According to r2SCAN+rVV10, a cluster of 6 antimony atoms on an octahedrally coordinated (1T) PtSe₂ monolayer (lowest flat-lying form) (remark: the flat form isn't level) has a shortest Sb-Sb distance within the cluster of 2.67 Å, a shortest distance to a surface Se atom of 2.94 Å, a net Bader charge on the cluster of 0.32 e, a net Hirshfeld spin moment on the cluster of 0.2 μB and an adhesion energy against the free cluster frozen in this shape (positive if bound) of 1.37 eV.

At the r²SCAN level, Mg on In's site next to Si on In's site in bixbyite In2O3 (Ia-3) (charge 0, C1 symmetry, local vibrational mode: the 4th highest of 6 found about its light atoms, mainly a stretch of O-Si) (remark: its lab check passed, but had no case like this; the structure may be metastable in r2SCAN; further local modes may be missing) shows a harmonic wavenumber of 705 cm-1, a harmonic wavenumber (³⁰Si in place of ²⁸Si at the defect's Si) of 700 cm-1 and a harmonic wavenumber (¹⁸O in place of ¹⁶O at an O 1.70 Å from the defect's Si) of 691 cm-1.